DFT results

At the MACE-MPA-0 (machine-learned potential) level, In5Ga2As7 [R3m] shows a bulk modulus of 53 GPa.
According to r2SCAN, MgInB4 [P6/mmm] has a density of 4.888 g/cm³, a mean distance to the nearest neighbour of 2.065 Å, a lattice constant a of 3.143 Å, a lattice constant c of 7.241 Å and a mean distance from the In site to its 12 nearest neighbours of 2.638 Å.
At the HSE06 level, Nb6C [P-31m] (at the lattice parameters of Zr6C) shows a density of states within about 0.2 eV of the Fermi level of 0.921 states/eV per atom.
At the GW (G0W0 from HSE06) level, Li2CdGeS3Te [Cm] shows a calculated smallest direct gap of 3.171 eV.
According to HSE12, antimony trifluoride [P63] (at a pressure of 4 GPa) has a calculated smallest direct gap of 6.514 eV.
At the BEEF-vdW level, TiPdGe [Pnma] (-0.5% uniaxial deformation along [001]) (remark: doubtful: the average over energy may be far from the value at the Fermi level itself, and can even change the other way) shows a density of states within about 0.4 eV of the Fermi level of 0.497 states/eV per atom.
According to PBEsol, AgCu4CoSn2 [Pmm2] has a density of states within about 0.2 eV of the Fermi level of 0.546 states/eV per atom, a spin polarisation near the Fermi level of -21.38 % and a largest spin moment on one atom of 0.523 μB.
At the HSE06+D3(BJ) level, VSn4Te10 [P-3m1] (-3% uniaxial deformation along [11-20]) shows a net magnetic moment of 0.12 μB/atom.